Computed values

Q: What does PET-OMat-S (machine-learned potential) give for Be2CdZn3Te6 in P3m1?
A: The mean atomic volume is 28.3 Å³ per atom.

Q: What does HSE06 hybrid DFT give for InGaAl2Sb2As2 in Cm (+3.6% uniaxial strain along [010])?
A: The mean atomic volume is 27.7 Å³ per atom.

Task: estimate the HSE06 hybrid DFT result for Zr3ZnIn2 in P4/mmm.
Answer: mean atomic volume 20.7 Å³ per atom

Task: estimate the AM05 result for NbTiN in P4/nmm.
Answer: mean atomic volume 12.7 Å³ per atom

Q: What does DFT (PBEsol) give for Cd4SSe3 in P-43m?
A: The mean atomic volume is 27.3 Å³ per atom.

Task: estimate the DFT (PBEsol) result for In3GaAlN5 in R3m (biaxially strained by +3% in the (10-10) plane).
Answer: mean atomic volume 14.1 Å³ per atom

Q: What does DFT (PBEsol) give for Ti3Mn2Fe in P4/mmm (+1.5% biaxial strain in the (001) plane)?
A: The mean atomic volume is 12.9 Å³ per atom.

Task: estimate the r2SCAN+rVV10 result for BaCoCuP2 in I-4m2.
Answer: mean atomic volume 18.4 Å³ per atom